compound, symmetry, system, theory, remark, defect formation energy [eV]
monoclinic ordered LuTa₀.₅Nb₀.₅O₄, "P2, No. 3", "neutral oxygen vacancy (VO) (site 4 of 4), 24-atom host supercell, chemical potentials taken from the elemental phases", SevenNet-0 (machine-learned potential), -, 6.3
monoclinic CuHg₂InSe₄, "Cm, No. 8", "neutral copper vacancy (VCu), 32-atom host supercell, chemical potentials taken from the elemental phases", r²SCAN, -, 0.7
rhombohedral HgZn₅S₄Te₂, "R3, No. 146", "neutral mercury on the sulfur site (HgS) (site 1 of 2), 24-atom host supercell, chemical potentials taken from the elemental phases", GGA-PBEsol, -, 2.8
PtPdNi2Si2, P4mm, "neutral Ni-on-Pt antisite, 24-atom cell, from the pure elements", HSE, doubtful: it includes the strain energy of another functional's geometry, 1.0
tetragonal Au₃Ag₂, "P4/m, No. 83", "neutral gold vacancy (VAu) (next to 6 Ag and 6 Au), supercell size: 30 atoms, chemical potential limit: Au-rich", HSE, doubtful: it includes the strain energy of another functional's geometry, 0.8
Ba2SiSSe3, P21/m, "neutral Ba vacancy (11-fold site), 28-atom cell, from the pure elements", r2SCAN+SOC, -, 7.3
trigonal Y₃CoAl₃Si₂, "P31m, No. 157", "neutral silicon vacancy (VSi), 27-atom host supercell, chemical potentials taken from the elemental phases", mBEEF, doubtful: it includes the strain energy of another functional's geometry, 2.3
Mo4S7Te, Cm, "neutral Te interstitial, 24-atom cell, from the pure elements", MS-B86bl, doubtful: it includes the strain energy of another functional's geometry, 3.5
tetragonal ScPt₅P, "P4/mmm, No. 123", "neutral platinum vacancy (VPt) (12-fold site), 28-atom host supercell, chemical potentials taken from the elemental phases", r²SCAN, -, 1.6
trigonal YAuSi, "P31m, No. 157", "neutral silicon vacancy (VSi) (next to 6 Au and 3 Y), 27-atom host supercell, chemical potentials taken from the elemental phases", HSE, doubtful: it includes the strain energy of another functional's geometry, 0.9
trigonal In₆P₄AsSb, "P3m1, No. 156", "neutral indium vacancy (VIn) (site 1 of 6), 36-atom host supercell, chemical potentials taken from the elemental phases", r²SCAN, -, 4.4
monoclinic Y₂Pt₈P, "Cm, No. 8", "neutral interstitial nitrogen atom (Nᵢ), 33-atom host supercell, chemical potentials taken from the elemental phases", SCAN+rVV10, doubtful: it includes the strain energy of another functional's geometry, 1.1